Calculated properties

With rev-vdW-DF2, we obtain for scission of SiCl$_{3}$CH$_{3}$* into SiCl$_{2}$CH$_{3}$* and Cl* on the (011) face of IrSi terminated by Si (axes b < a < c) (remark: this method missed its lab check; further bonds break past the saddle) a transition-state energy relative to the adsorbed reactant of 0.77 eV and an E$_{TS}$ relative to the gas-phase reactant of 0.29 eV. Calculations on the gas-phase dissociative ionization e⁻ + Cu(acac)(NH3) → Cu(NH3)⁺ + acac + 2 e⁻ (acac: acetylacetonato) with r2SCAN-D4//ωB97X-D3(BJ) (remark: not checked against measurements) yield a thermochemical threshold E$_{th}$(0 K) of 10.15 eV. With ωB97X-D3(BJ), we obtain for the transition state of the gas-phase reaction Hf(CH3)2Cp2 + cyclo[CH2SiH2CH2SiH2] → Hf(CH2SiH2CH2SiH2(cyclo[CHCHCHCHCH]))(CH3)2Cp (singlet path; second reactant: a molecular model of a carbosilane ring of two Si; surface modeled: a low-k organosilicate) (remark: another of the model's groups binds in the highest saddle, which may lie too low) a r(Si–C) for the bond being formed of 2.39 angstrom and a MBO(Si···C) for the bond being formed of 0.30. Calculations on a V$_{Sn}$ center in rutile stannic oxide (P4$_{2}$/mnm, tetragonal) (defect charge -1, electron spin 1/2, point symmetry ~C1) with DD-PBE0 on HSE06 geometries (remark: the state is in doubt) yield an integrated spin density summed over all O sites of 1.00 electrons and an integrated spin density summed over all Sn sites of 0.00 electrons. Calculations on the gas-phase reaction Ti(MeCp)Et3 → Ti(MeCp)Et2 + Et with ωB97M(2)//PBE0-D3(BJ) yield a BDE_298 of 219.8 kJ/mol. With harmonic transition-state theory on r2SCAN+rVV10//rev-vdW-DF2, we obtain for H scission step SiH$_{3}$OC(CF$_{3}$)(CHC(CF$_{3}$)(O))* → SiH$_{2}$OC(CF$_{3}$)(CHC(CF$_{3}$)(O))* + H* on the (111) facet of Ir (remark: the same calculation in rev-vdW-DF2 missed its lab check on barriers; the path may rise further; it probably has a faster way to split; only an estimate, as no saddle converged) a lg(k$_{fwd}$/s⁻¹) at 200 °C of 12.2, a lg(k$_{fwd}$/s⁻¹) at 300 °C of 12.3, a lg(k$_{fwd}$/s⁻¹) at 400 °C of 12.4 and a log10 of the fraction of gas-phase collisions with the surface that lead to reaction at 300 °C of -2.9. Calculations on the etch step (*CH2)(*O)2SiF + HF(g) + H2O(g) → (*CH2)(*O)SiF2 + *OH + H2O(g) (HF breaking the Si-O back bond, with H2O as the proton's relay; CH2 in place of one of the site's O neighbours) on α-cristobalite SiO2(101) with 4.9 single silanols per nm² (1.63 nm² cell) with r2SCAN+rVV10 yield a HOMO level of the slab before the etch step (E$_{vac}$ = 0) of -8.19 eV, an energy of the lowest unoccupied state of the initial slab, referenced to vacuum of -1.49 eV and an outward dipole moment of the cell at the TS relative to the unreacted surface of 0.32 e Å. With DFT (PBEsol), we obtain for the band of the bend of OH bonded to three Mg (the lower in wavenumber of 2 such; 2 modes per cell) at the reacting site after the step O-H* + HfCl4 → O-HfCl3* + HCl on hydroxylated MgO(111), with 13.1 bridging OH per nm² (slab model with a cell area of 0.9 nm²) (remark: not checked against measurements; the product may have lower forms; less sure, as it couples to atoms that were held; rough, from few k-points) an integrated IR absorption intensity per cell, summed over both in-plane polarisations of 100 km/mol. With r2SCAN+rVV10 on rescaled rev-vdW-DF2 geometries, we obtain for Zn in place of one Rh atom 1.8 Å below the Rh(100) surface (remark: the same calculation in rev-vdW-DF2 missed its lab check on pure metals) a substitution energy of Zn for Rh relative to bulk Zn and bulk Rh of -0.58 eV and an energy of segregation from the corresponding site 3.7 Å deep to this site (negative if favorable) of -0.15 eV. Calculations on the gas-phase reaction [Pb(NMe2)2]2 → 2 Pb(NMe2)2 with ωB97M(2)//PBE0-D3(BJ) (remark: not checked against measurements) yield an enthalpy of dissociation at 298 K of 148.8 kJ/mol. Calculations on Sc at the Σ5 (210)[001] symmetric tilt grain boundary in fcc Cu (one solute atom per 0.86 nm²) with r2SCAN meta-GGA (remark: this method missed its lab check) yield a solute segregation energy to the lowest-energy site from a substitutional site in bulk Cu (negative if bound) of -0.89 eV. Calculations on a pair of neutral Ga and Sn atoms in vacuum (lowest state identified, atoms colliding head-on, vs. initial relative kinetic energy) with scalar-relativistic ωB97M-V (remark: not checked against measurements) yield a closest-approach distance at 1 eV of 1.995 angstrom, a closest-approach distance at 3 eV of 1.859 angstrom, a closest-approach distance at 10 eV of 1.632 angstrom, a closest-approach distance at 30 eV of 1.385 angstrom, a closest-approach distance at 100 eV of 1.116 angstrom and a closest-approach distance at 300 eV of 0.886 angstrom. With optB88-vdW//rev-vdW-DF2, we obtain for cyclo[C(CH)CCCHCH] on the Si termination of PtSi(011) (axis setting b < a < c) (remark: the same calculation in rev-vdW-DF2 missed its lab check) a formation energy relative to CH$_{4}$(g) and H$_{2}$(g) of 7.77 eV. Calculations on a C atom (bonded to H and 2 C, and to Ga of the surface) of intact adsorbed InCp on amorphous InGaZnO$_{4}$ with a surface OH density of 6.9 nm⁻² (at a coverage of 0.86/nm²) with r2SCAN+rVV10 (remark: one small patch, and a learned potential made the glass; the surface is metastable, as it has a lower form; partly dissociated, with a bond stretched by over 18%) yield a d(C–H) of 1.09 angstrom, a minimum bond distance r$_{min}$(C–C) of 1.43 angstrom, an upper end of the C–C bond-length range of 1.45 angstrom, a length of the C-Ga bond to the substrate of 2.22 angstrom and a height relative to the topmost heavy atom of the surface before adsorption of -1.1 angstrom. Calculations on the gas-phase reaction YCl2(NH2) → YCl2 + NH2 with a collision-limit estimate on PBE0-D3(BJ) (remark: not checked against measurements) yield an upper bound on log10(k∞/s⁻¹) at 200 °C of -27.5, an upper bound on log10(k∞/s⁻¹) at 300 °C of -19.6 and an upper bound on log10(k∞/s⁻¹) at 400 °C of -14.0. With r2SCAN meta-GGA, we obtain for interstitial Ti in monoclinic HfO2 (P21/c) (net spin 1 μB at charge +3 and 0 μB at charge +2) (remark: the spin is unsure; such barriers missed their lab check, and real ones can be far lower) an electron capture barrier E$_{b}$ (classical, CCD, initial charge state q = +3) of 0.62 eV and a nonradiative electron capture barrier in the Marcus approximation, charge state +3 before capture of 0.48 eV. With RPBE//rev-vdW-DF2, we obtain for the reaction Al(CH3CH(CH2)CH3)(CH3CH(CH3)O)* → Al(CH3CH(CH2)CH3)* + CH3CH(CH3)O* on Al-terminated Al3Ti(110) (remark: the saddle has no imaginary mode on a rigid slab) a transition-state energy relative to the adsorbed reactant of 0.77 eV. Calculations on the reaction Hf-O + H2O → Hf-OH + H-O of one molecule with one Hf-O bond in amorphous HfSiO4 (at one 1.98 Å bond picked as typical, with the attacked Hf bonded to 6 O, and the leaving O to 1 Si and 1 Hf at an angle of 134° to the bond) with r2SCAN+rVV10 (remark: not checked against measurements; a learned potential made the glass; other bonds change too; the search is unsure in glasses with a metal) yield an insertion energy of the intact molecule from the gas phase to a site beside the bond in the empty glass of -1.27 eV. With r2SCAN meta-GGA, we obtain for an In atom (with a share of the trapped electrons; neighbours O at 2.13, 2.17 and 2.18 Å; nearest metal In at 2.87 Å; 2.81 Å from the defect) at interstitial H (charge -1; as a hydroxyl; nearest metals Zn at 2.5 Å, Ga at 2.5 Å, In at 2.7 Å, In at 2.8 Å and Ga at 3.0 Å) in amorphous phase of In-Ga-Zn-O with 3:2:1 cation stoichiometry (remark: not checked against measurements; a learned potential made the glass; metals trap two of the electrons, and in HSE06 such forms are almost never as stable as charge +1; without the cell's charged background, about 0.2 eV higher per unit of positive charge; with the core hole its sign may differ) an initial-state In 1s core-level binding energy shift relative to the In average in the defect-free film of 0.50 eV and a defect-induced initial-state shift in the In 1s binding energy of the same atom of 0.58 eV. With HISS, we obtain for a near-interface dangling-bond defect on a Si atom bonded to three other Si atoms, in HfO$_{2}$/SiO$_{2}$ on (001) silicon (0.7 Å deep in Si, interface 4, bottom Si(001)/SiO$_{2}$ interface) (remark: one site in one model; the same calculation in HSE06 failed its lab check) a +1/0 CTL with respect to the VBM of Si of 0.00 eV and a 0/-1 CTL with respect to the VBM of Si of 1.11 eV. With binary-encounter-Bethe (BEB) theory on Hartree-Fock orbitals with an ωB97M-V threshold, we obtain for gaseous TiHF3 (name: trifluorohydridotitanium) (remark: not checked against measurements; Hartree-Fock's electronic state may differ from DFT's) a total cross section for ionization by electron impact at 200 eV of 5.45 Å², a total cross section for ionization by electron impact at 500 eV of 3.65 Å² and a total cross section for ionization by electron impact at 1000 eV of 2.33 Å². With r2SCAN+rVV10, we obtain for SiH(NMe2)3 adsorbed on β-Si3N4(0001) with 6.0 F and 6.0 NH per nm² (not dissociated, surface concentration 0.67E14 cm-2) a minimum nonbonded H(ads)···H(surf) distance of 2.31 angstrom, a largest Δd(Si-H) on adsorption of 0.024 angstrom and a largest Δd(Si-N) on adsorption of -0.010 angstrom. With DFT (PBEsol), we obtain for the band of the rock of SiH2 bonded to two Si (the lower in wavenumber of 2 such; one mode per cell) at the reacting site before the step H* + H* → H2(g) (with both atoms from the first of two neighbouring top atoms that aren't dimerised (SiH-H and SiH-H); each site atom also has an outer H) on H/Si(001)-(2×1) (slab model with a cell area of 2.4 nm²) (remark: less sure, as it couples to atoms that were held) a harmonic frequency of 356 cm⁻¹. With harmonic transition-state theory on rev-vdW-DF2, we obtain for SiCl$_{3}$N(CH$_{3}$)$_{2}$* → SiCl$_{2}$N(CH$_{3}$)$_{2}$* + Cl* on the Si-terminated C54-TiSi$_{2}$(111) surface (remark: this method missed its lab check on barriers) a lg(k$_{fwd}$/s⁻¹) at 200 °C of 4.2, a lg(k$_{fwd}$/s⁻¹) at 300 °C of 5.6, a lg(k$_{fwd}$/s⁻¹) at 400 °C of 6.6, a log10 of the site-normalized backward rate constant in s⁻¹ at unit coverages, 300 °C of -1.1 and a log10 of the fraction of gas-phase collisions with the surface that lead to reaction at 300 °C of -6.6.